DFT results

PBEsol gives VTi5C6 [C2/m] an E_form of -0.84 eV/atom.

PBEsol gives La5TlSe4 [I4/m] an E_form of -1.69 eV/atom.

WC predicts that tetragonal WGeO4 [P4/mmm, tetragonal] has a N(E) within ~0.2 eV of E_F of 0.543 states/eV per atom.

PBEsol predicts that monoclinic HgCu2SiSeS2Te [Cm, monoclinic] has a volume per atom of 21.6 Å³ per atom.

GAM gives BaNb2O6 [Pmma] an onset energy of strong light absorption (abs. coeff. 10/μm) of 2.754 eV, a R at 589 nm of 21.30 %, a refractive index at 589 nm of 2.714, an extinction coefficient at 589 nm of 0.000, a refractive index at 193 nm of 1.933 and an extinction coefficient at 193 nm of 0.638.

SevenNet-l3i5 (machine-learned potential) predicts that tetragonal Bi5GeS4 [I4/m, tetragonal] has an E_form of -0.13 eV/atom.

PBEsol+DMFT predicts that rhombohedral niobium gallium carbide [R3m, rhombohedral] has a largest paramagnetic-state d-shell local moment at long times of 0.066 μ_B, a largest instantaneous d-shell magnetic moment of 1.693 μ_B and a quasiparticle mass renormalization of 1.079.

optB88-vdW predicts that C2H8IN [C2/m] (at 4.5 GPa) has a lowest Γ-point phonon frequency excluding acoustic modes (imaginary reported as negative) of 40.17 cm⁻¹.

MS1 predicts that monoclinic In3Au3Ni4 [P2/m, monoclinic] has a N(E) within ~0.2 eV of E_F of 0.548 states/eV per atom.

PBEsol gives hexagonal Al3MnNi2Y3 [P-62m, hexagonal] (↑↑↓ spin order) a total magnetic moment per atom of 0.10 μB/atom.

r2SCAN gives monoclinic CdCs2PH [P21/m, monoclinic] a volume per atom of 33.3 Å³ per atom.

HSE06 gives rhombohedral Nb2Mg2SrO8 [R3m, rhombohedral] a theoretical minimum direct energy gap of 5.270 eV.

r2SCAN+SOC predicts that orthorhombic V3Ta5N8 [Amm2, orthorhombic] has a volume per atom of 9.9 Å³ per atom.

LDA gives rhombohedral NiMgC2O6 [R-3, rhombohedral] a total magnetic moment per atom of 0.20 μB/atom.

HSE06+BSE predicts that La6UO12 [R-3] (remark: doubtful) has a binding energy of the lowest zero-momentum exciton of 1.208 eV.

HSE06+D3(BJ) predicts that SnS2 [P-6m2] has a theoretical band gap of 1.14 eV. As measured, SnS2 (P-3m1) has a band gap of 2.17 eV.